Within DFT-PBEsol, In2Al3GaSb2As4 in C2 is found to have a formation energy of -0.22 eV/atom. A substitutional Sn impurity at the Al site (site 2 of 2) in ordered Ga0.5Al0.5As in P3m1, trigonal (site fraction 1/8) was studied in DFT-PBE (remark: doubtful: it includes the strain energy of another functional's geometry), where its substitution energy equals 1.55 eV. Experimentally, Na (bcc, Im-3m) has a mean surface energy of 0.273 J/m² (polycrystal, ultrasonic measurement). Within DFT-PBE, a (001)-oriented surface of sodium in Pm-3n, cubic (14.1 Å thick) is found to have a surface energy of 0.21 J/m2. A (010)-oriented surface of ordered Cd0.75Zn0.25O in C2/m, monoclinic (4.9 Å thick) was studied in PBE+D3, where its ionization potential equals 4.93 eV.